Simulation summary

The reaction O-H* + Ni(acac)2 → O-Ni(acac)* + Hacac (first ligand exchange) on α-cristobalite SiO2(101) with single silanols (one OH per surface Si) at 4.9 per nm² (slab model with a 1.63 nm² lateral cell) was studied in RPBE//r²SCAN+rVV10 (remark: r2SCAN+rVV10 missed its lab check on barriers; a spin crossing wasn't calculated; its electronic state is in doubt), where its activation energy from the adsorbed state equals 1.12 eV, its transition state energy with respect to the isolated reactants equals 1.30 eV and its reverse barrier from the adsorbed products equals 0.20 eV. the reaction Al(CH3CH(CH2)CH3)2(Me-amd)* → Al(CH3CH(CH2)CH3)(Me-amd)* + CH3CH(CH2)CH3* on Al/Co-terminated CoAl(110) (Me-amd: N,N'-dimethylacetamidinate) was studied in rev-vdW-DF2 (remark: the saddle has no imaginary mode on a rigid slab), where its transition-state Al–C bond length for the bond being broken equals 2.81 angstrom, its Bader charge on the adsorbate in the transition state (net) equals -0.57 e and its zero-point energy contribution to the forward activation barrier equals -0.01 eV.